Calculations on trigonal titanium zirconium tantalum sulfide (TiZrTaS₆) (P3m1, no. 156) with rVV10 yield a bulk modulus of 43 GPa.
With HSE, we obtain for monoclinic Na₂SrSiS₃Se (Cm, no. 8) (remark: without LO-TO splitting) a highest Γ-point phonon frequency of 525 cm-1.
With optB88-vdW, we obtain for monoclinic AuSrSi₂P₃ (P2₁/m, no. 11) a hole effective mass mh* harmonically averaged over directions of 0.399 m_e.
Calculations on K2CaH3F (Immm) with mBJ yield a hole effective mass mh* harmonically averaged over directions of 3.640 m_e.
Calculations on trigonal InGa₅Bi₆ intermetallic (P3m1, no. 156) with BEEF-vdW yield a softest optical mode frequency at q = 0 (negative if unstable) of 17.30 cm-1.
With vdW-DF-cx, we obtain for RbNaO (F-43m) a V/N of 20.5 A^3/atom.
Calculations on CGe2Si5 (I-42m) with PET-OMAD-S (machine-learned potential) yield an E_f of 0.09 eV/atom.
Calculations on tetragonal Sc₂Zr₂Ag intermetallic (I4/mmm, no. 139) with SevenNet-0 (machine-learned potential) (remark: without LO-TO splitting) yield a highest Γ-point phonon frequency of 157 cm-1.
Calculations on orthorhombic silver antimonide (AgSb) (Amm2, no. 38) with r²SCAN+SOC (remark: doubtful: it includes the strain energy of another functional's geometry) yield an E_f of 0.23 eV/atom.
Calculations on monoclinic MoWSiGe₃ (Cm, no. 8) with GGA-PBEsol yield an elastic Debye temperature θD of 533.4 K.
Calculations on Hf2PbSiO8 (Cmm2) with PET-OMat-S (machine-learned potential) (remark: without LO-TO splitting) yield a highest Γ-point phonon frequency of 765 cm-1.
With HSE, we obtain for orthorhombic WRuIrCu intermetallic (Pmmm, no. 47) (remark: without LO-TO splitting) a highest Γ-point phonon frequency of 229 cm-1.
Calculations on trigonal ordered Si₀.₄₃₇₅Ge₀.₅₆₂₅ (P3m1, no. 156) with GFN1-xTB (tight binding) yield a softest optical mode frequency at q = 0 (negative if unstable) of 30.74 cm-1.
With PET-OMat-S (machine-learned potential), we obtain for monoclinic Ga₂TeSSe (Cc, no. 9) an E_f of -0.51 eV/atom.
Calculations on rhombohedral vanadium tin sulfide (VSn₂S₆) (R3̄, no. 148) (lattice fixed to that of ZrSn₂S₆) with DFT-LDA yield a density of states N(E) averaged over approximately EF ± 0.2 eV of 0.462 states/eV per atom.
Calculations on Ag (Fm-3m) (+0.75% biaxial strain in the (110) plane) with DFT-LDA yield a density of states N(E) averaged over approximately EF ± 0.2 eV of 0.257 states/eV per atom, an avg. Fermi velocity vF of 14.35 10⁵ m/s, an orientationally averaged unscreened plasma frequency of 9.345 eV, a ⟨ρλ⟩ (orientational average) of 8.186 10⁻¹⁶ Ω m², an E_strain of 1.033 meV per atom and a mean biaxial stress (tension positive) of 1.503 GPa. In the lab, unstrained Ag (Fm-3m) shows a plasma energy of 9.01 eV.
With GGA-PBEsol, we obtain for LaZn3Ge (I4mm) a bulk modulus of 84 GPa.
Calculations on ZrWGe (P-62m) with r²SCAN (remark: doubtful) yield a room-temperature resistivity of 212.9 uOhm cm.
With HSE, we obtain for enargite-type Cu₃PS₄ (+0.8% (001) biaxial strain) a theoretical band-gap energy of 2.26 eV.
With rVV10, we obtain for monoclinic SnHf₂SSe₅ (Cm, no. 8) (+2% [010] uniaxial strain) a V/N of 26.1 A^3/atom.
With PET-OMat-S (machine-learned potential), we obtain for hexagonal zirconium telluride (ZrTe) (P6̄m2, no. 187) (remark: without LO-TO splitting) a highest Γ-point phonon frequency of 208 cm-1.
Calculations on Mo3Co3Al2 (R32) (at 12 GPa) with SG4 yield a density of states N(E) averaged over approximately EF ± 0.2 eV of 0.823 states/eV per atom.
Calculations on monoclinic calcium hafnium tin oxide (Ca₂HfSnO₆) (C2/m, no. 12) with r²SCAN+rVV10 (remark: doubtful) yield a hole effective mass mh* harmonically averaged over directions of 2.226 m_e.
Calculations on SrLa2Au (P4mm) with SG4 yield a softest optical mode frequency at q = 0 (negative if unstable) of 53.08 cm-1.